compound	space group	case	functional	remark	result
RbTlS	R3m, rhombohedral	sodium atom occupying a rubidium lattice site (Na<sub>Rb</sub>), 1 in 12	HISS	-	calculated widest gap near the Fermi level 2.390 eV; calculated gap between filled and empty levels 2.390 eV
Na<sub>2</sub>Li<sub>3</sub>SbO<sub>5</sub>	Cm, monoclinic	-	HSE06	-	calculated band gap 4.2 eV
(11-20)-oriented Ti<sub>2</sub>NAs surface	R3m, rhombohedral	4.7 Å film	r2SCAN	-	electron affinity 4.1 eV
SnNi<sub>2</sub>Se<sub>3</sub>	P-3m1, trigonal	-	HSE06	-	calculated band gap 0.0 eV
MgMnZn6	Amm2	(010) surface, 4.1 Å film	r2SCAN	doubtful	spin polarisation near the Fermi level 5.58 %
Ti<sub>3</sub>Al (trititanium aluminide)	Pmmn, orthorhombic	(001)-oriented surface, 10.1 Å film	BLYP	-	density of states within about 0.2 eV of the Fermi level 1.183 states/eV per atom
TlAu3O6	C2/m	Pb substituting for Au (site 2 of 2), 1 in 9	r²SCAN+rVV10	-	lattice constant a 10.72 Å; lattice constant b 6.856 Å; lattice constant c 3.916 Å; mean distance from the doped site to its 4 nearest neighbours 2.267 Å; change in volume per atom 0.255 %
ZrPd<sub>2</sub>Zn<sub>2</sub>	-	(100) slab, about 11 Å thick (on the ordered crystal's own axes), with Au for the outermost Pd	HSE06	-	work function 4.5 eV
Na<sub>2</sub>PbCdCl<sub>6</sub>	R3, rhombohedral	neutral vacancy on the sodium sublattice (V<sub>Na</sub>) (site 1 of 2), 30-atom cell	HSE06	-	calculated widest gap near the Fermi level 3.737 eV; calculated gap between filled and empty levels 0.345 eV; net spin moment of the cell 1 μB; largest spin moment on one atom 0.196 μB
Ba<sub>3</sub>MgO	Pm-3m, cubic	tin atom occupying a magnesium lattice site (Sn<sub>Mg</sub>), 1 in 8	HISS	-	density of states within about 0.4 eV of the Fermi level 0.690 states/eV per atom
MoRuNi	-	(010) film, about 8 Å thick (on the ordered crystal's own axes), with Cu for the outermost Ni	HSE06	-	calculated band gap 0.0 eV
Sc<sub>7</sub>NiI<sub>12</sub>	R-3, rhombohedral	neutral native iodine interstitial (I<sub>i</sub>), 40-atom cell, from the pure elements	BLYP	doubtful: it includes the strain energy of another functional's geometry	formation energy 1.1 eV
CuAl8	-	(100) film, about 8 Å thick ({110} on the underlying cubic axes)	PBEsol	-	density of states within about 0.2 eV of the Fermi level 0.367 states/eV per atom
(100)-oriented Au<sub>5</sub>Ag<sub>2</sub>Al surface	Pbam, orthorhombic	5.6 Å film	r2SCAN	-	density of states within about 0.2 eV of the Fermi level 0.363 states/eV per atom
CaPtAl	-	(100) slab, about 7 Å thick, with Ga for the outermost Al	PBEsol	-	density of states within about 0.2 eV of the Fermi level 0.437 states/eV per atom
(110)-oriented CaHf<sub>4</sub>Zn<sub>5</sub> surface	P4/mmm, tetragonal	7.0 Å film	LDA	-	density of states within about 0.2 eV of the Fermi level 0.933 states/eV per atom
(100)-oriented LaCu<sub>2</sub>InGe surface	P4/nmm, tetragonal	8.5 Å film	r2SCAN	-	work function 3.9 eV
ZrTi2VS8	P-1	neutral S vacancy (site 3 of 4), 36-atom cell	r2SCAN	-	density of states within about 0.4 eV of the Fermi level 0.257 states/eV per atom; spin polarisation near the Fermi level 80.08 %; net spin moment of the cell 5 μB; largest spin moment on one atom 1.650 μB
La4P3F	Cmmm	B substituting for P (site 1 of 2), 1 in 12	r2SCAN	-	lattice constant a 8.397 Å; lattice constant b 11.78 Å; lattice constant c 4.213 Å; mean distance from the doped site to its 6 nearest neighbours 2.774 Å; change in volume per atom 0.779 %
WMoP2Sb2	Cm	-	PET-MAD-S 1.6 (machine-learned potential)	-	shear modulus (Hill average) 98.25 GPa; Young's modulus (Hill average) 238.7 GPa; Poisson's ratio (Hill average) 0.215
(010)-oriented Y<sub>5</sub>ZrSb<sub>6</sub> surface	C2/m, monoclinic	6.4 Å film	HSEsol	-	work function 3.6 eV
MgCd<sub>7</sub>S<sub>4</sub>Se<sub>4</sub>	P1, triclinic	zinc atom occupying a cadmium lattice site (Zn<sub>Cd</sub>) (site 2 of 7), 1 in 14	PBEsol	-	calculated widest gap near the Fermi level 0.980 eV; calculated gap between filled and empty levels 0.980 eV
Ni<sub>4</sub>Cu<sub>3</sub>Al<sub>7</sub>	Amm2, orthorhombic	germanium atom occupying an aluminum lattice site (Ge<sub>Al</sub>) (site 2 of 7), 7.14% Ge	WC	-	density of states within about 0.4 eV of the Fermi level 0.288 states/eV per atom
Zr<sub>6</sub>Zn<sub>5</sub>In	Immm, orthorhombic	-	PBEsol	-	volume 18 Å³ per atom
TaW6Al	P4/mmm	Si substituting for Al, 1 in 4	r2SCAN	-	lattice constant a 4.480 Å; lattice constant c 6.349 Å; mean distance from the doped site to its 8 nearest neighbours 2.728 Å; change in volume per atom -0.441 %
DyVO4	I41/amd	(110) surface, 5.0 Å film	PBEsol	-	mean distance to the nearest neighbour 1.794 Å; distance between the film's outermost nuclei 4.495 Å; shortest distance between two atoms 1.683 Å
CaLaYAg	P4mm	(110) surface, 12.8 Å film	r2SCAN	-	surface energy 0.7 J/m²
SnO<sub>2</sub> (stannic oxide)	Pnma, orthorhombic	(100)-oriented surface, 9.2 Å film	MACE-MPA-0 (machine-learned potential)	-	surface energy 0.7 J/m²
BaNiSnGe2	I4mm	(100) surface, 6.9 Å film	BEEF-vdW	doubtful: it includes the strain energy of another functional's geometry	surface energy 0.6 J/m²
(110)-oriented NbVMn<sub>2</sub> surface	P4/mmm, tetragonal	6.2 Å film	PBEsol	doubtful	surface energy 3.0 J/m²
FeNi<sub>5</sub>B<sub>6</sub>	Amm2, orthorhombic	neutral iron-on-nickel antisite defect (Fe<sub>Ni</sub>) (site 2 of 3), 36-atom cell	r²SCAN+rVV10	-	density of states within about 0.4 eV of the Fermi level 0.308 states/eV per atom; spin polarisation near the Fermi level -7.23 %; net spin moment of the cell 6.54 μB; largest spin moment on one atom 1.699 μB
Bi2SSeTe	P2_1/m	-	HSE06+D3	-	volume 30 Å³ per atom